Formula & Case & Theory & Remark & ¹⁷O quadrupolar coupling constant C_Q [MHz] \\
\hline
amorphous InGaZnO4 of low density (5.24 g/cm³) & O atom (bonded to 1 In and 2 Zn; 3.30 Å from the defect) at interstitial H (charge +1; as a hydroxyl; nearest metals Zn at 2.4 Å, In at 2.5 Å, In at 2.7 Å, In at 2.7 Å and Zn at 3.6 Å) & HSE06 on r2SCAN geometries & such values missed their lab check; a learned potential made the glass & 5.37 \\